{"formula": "Sc2CoSb", "sg": "P21/m", "xc": "r2SCAN", "free-carrier plasma frequency [eV]": 0.33, "√⟨v_F²⟩ [×10⁵ m/s]": 1.66, "ρλ [×10⁻¹⁶ Ω m²]": 853, "minimum plasma frequency [eV]": 0.25, "maximum plasma frequency [eV]": 0.45, "ρλ product along the best axis [×10⁻¹⁶ Ω m²]": 519}
{"formula": "KCdZn2(BO3)2F", "sg": "P-31c", "xc": "r2SCAN", "average K Bader charge [e]": 0.89, "average Cd Bader charge [e]": 1.39, "average Zn Bader charge [e]": 1.35, "average B Bader charge [e]": 2.41, "average O Bader charge [e]": -1.50, "average F Bader charge [e]": -0.82}
{"formula": "Y8Si3Te3S", "sg": "R-3m", "xc": "r²SCAN+rVV10", "ΔEf [eV per atom]": -1.32}
{"formula": "Ag2CuPtO4", "sg": "P2/m", "xc": "r2SCAN", "absolute local spin moment on Cu including SOC [μB]": 0.54}
{"formula": "La2Zn2Sn", "sg": "Cmmm", "xc": "r2SCAN", "Zn NQCC (absolute value) [MHz]": 11.1, "highest pure quadrupole resonance frequency of zinc [MHz]": 3.02, "principal EFG component Vzz at the Sn site [×10²¹ V/m²]": 5.73, "Sn quadrupolar asymmetry parameter ηQ": 0.10}
{"formula": "Sr2Cu2TeSF2", "sg": "P4mm", "xc": "r2SCAN", "mean Sr Bader volume [Å3]": 17.1, "mean Cu Bader volume [Å3]": 13.9, "mean Te Bader volume [Å3]": 35.0, "mean S Bader volume [Å3]": 24.9, "mean F Bader volume [Å3]": 14.1}
{"formula": "CaEu(CN2)Br2", "sg": "Cm", "xc": "r2SCAN", "elastic tensor component C11 [GPa]": 110, "elastic tensor component C12 [GPa]": 33.2, "elastic tensor component C13 [GPa]": 39.8, "elastic tensor component C22 [GPa]": 61.8, "elastic tensor component C23 [GPa]": 28.2, "elastic tensor component C33 [GPa]": 47.5}
{"formula": "Zn(NH3)CO3", "sg": "Pna21", "xc": "r²SCAN+rVV10", "elastic tensor component C44 [GPa]": 17.2, "elastic tensor component C55 [GPa]": 12.4, "elastic tensor component C66 [GPa]": 6.2}